Ag3Cu4 (R-3m) by r²SCAN+D3(BJ)-ATM => DOS within ~0.4 eV of EF 0.272 states/eV per atom
Sc2WBiO8 (Cmmm), neutral Bi-on-Sc antisite, 24-atom cell by r²SCAN+SOC => DOS within ~0.4 eV of EF 0.041 states/eV per atom
NbTi3O8 (Pmm2), Cl atom occupying an O lattice site (site 2 of 6), 1-in-16 replacement by LDA => DOS within ~0.4 eV of EF 0.415 states/eV per atom
Zr4N4TeSe (C2/m) by GGA-PBEsol => DOS within ~0.4 eV of EF 0.067 states/eV per atom, ΔE_mix vs. P63/mmc Zr2N2Se and P63/mmc Zr2N2Te 17.91 meV/atom
enargite (Cu3AsS4), Al atom occupying an As lattice site, 1-in-4 replacement by GGA-PBEsol => DOS within ~0.4 eV of EF 0.362 states/eV per atom
CoNiGe (Pmc21) by HISS => DOS within ~0.4 eV of EF 0.378 states/eV per atom
Mg2Zn3Ga4 (Fmmm) by r²SCAN => DOS within ~0.4 eV of EF 0.319 states/eV per atom
Sr2Rh3PdGe4 (P-4m2) by r²SCAN+SOC => DOS within ~0.4 eV of EF 0.591 states/eV per atom
η-carbide-type Ti3Cu3O, S atom occupying an O lattice site, 1-in-4 replacement by r²SCAN (remark: doubtful: the average over energy may be far from the value at the Fermi level itself, and can even change the other way) => DOS within ~0.4 eV of EF 0.862 states/eV per atom
Ca2Ag5Zn5 (Pmmm) by LDA => DOS within ~0.4 eV of EF 0.429 states/eV per atom
Ca2Pt5P2 (P4/mmm), Y atom occupying a Ca lattice site (16-fold site), 1-in-8 replacement by HSE => DOS within ~0.4 eV of EF 0.221 states/eV per atom
CaHf3N4 (P63/mmc), Cd atom occupying a Ca lattice site, 1-in-6 replacement by r²SCAN => DOS within ~0.4 eV of EF 0.232 states/eV per atom